C3H7N3O5 in C2/c; r²SCAN+rVV10; electrons per atom (filled shells, C 2p) 1.8; band centre from the valence band top (filled shells, C 2p) -6.39 eV; electrons per atom (filled shells, H 1s) 0.4; band centre from the valence band top (filled shells, H 1s) -6.87 eV; electrons per atom (filled shells, O 2p) 4.8; band centre from the valence band top (filled shells, O 2p) -2.67 eV
K2PO3F in Pnma; r2SCAN meta-GGA; electrons per atom (filled shells, K 3p) 6.0; band centre from the valence band top (filled shells, K 3p) -11.39 eV; electrons per atom (filled shells, P 3p) 1.1; band centre from the valence band top (filled shells, P 3p) -4.49 eV; electrons per atom (filled shells, O 2p) 5.1; band centre from the valence band top (filled shells, O 2p) -2.14 eV
cubic Pb2Sb2O7; r2SCAN meta-GGA; hydrostatic bulk modulus 156 GPa
In3Ga2Bi2 in C2/m; r²SCAN+rVV10; absorption of a small sphere in water (400 to 700 nm) 8.4 μm²/μm³; absorption of a small sphere in water (700 to 1350 nm) 2.5 μm²/μm³